We ran LDA+U on La2NiPtO6 (C2/m) (spins 120° spiral) and found that its maximum local spin moment is 1.656 μ_B and its energy measured from the state obtained with initially parallel spins is -7.142 meV per Ni atom.
When Zr3Te2 (I4/mmm) ((001)-plane biaxial strain: +1.5%) is calculated with r2SCAN+D3(BJ), the atomic volume is 25.9 Å3/atom.
When SrAuIn (Pnma) (+1.5% biaxial strain in the (001) plane) is calculated with r2SCAN+SOC, the near-Fermi-level density of states (DOS, window half-width ≈ 0.4 eV) is 0.476 states/eV per atom.
When BeZn3Cd6S2Te8 (P1) is calculated with DFT (PBEsol), the orientationally averaged effective hole mass (harmonic average) is 0.417 m_e.
We ran DFT (r2SCAN) on CaCdPH (R-3m) (using the CaZnPH cell parameters) and found that its elastic modulus C33 is 110.8 GPa, its elastic modulus C44 is 54.27 GPa, its Poisson's ratio (Voigt–Reuss–Hill average) is 0.278, its polycrystalline longitudinal elastic wave velocity vl is 5.796 km s⁻¹, its shear sound speed (polycrystalline) is 3.212 km s⁻¹ and its ΘD (elastic) is 417.4 K.
When Hf2Ni3CuAl2 (P3m1) (at 9 GPa) is calculated with OFR2, the computed band-gap energy is 0.00 eV.
When Ta2Ru (C2/m) (under uniaxial strain of +2.4% in the [100] direction, other dimensions fixed) is calculated with optB88-vdW, the computed band-gap energy is 0.00 eV.
When FeCoPt5 (R3m) (under uniaxial strain of +1% in the [0001] direction) is calculated with optPBE-vdW, the near-Fermi-level density of states (DOS, window half-width ≈ 0.2 eV) is 1.006 states/eV per atom, the spin polarization ratio near the Fermi energy is -21.78 % and the maximum local spin moment is 2.897 μ_B.
When MnNF (Pmn21) (at p = 2 GPa) is calculated with DFT (r2SCAN), the maximum local spin moment is 2.520 μ_B.
We ran EAM (force field) on Ti3MoAl2 (P-3m1) and found that its atomic volume is 17.7 Å3/atom.
We ran DFT (r2SCAN) on B6As5Sb (Pm) and found that its atomic volume is 14.4 Å3/atom.
We ran DFT (r2SCAN) on a sheet of CrOCl (-0.5% uniaxial strain in its plane, at right angles to a shortest lattice vector) and found that its net spin moment is 1.00 Bohr magnetons per atom.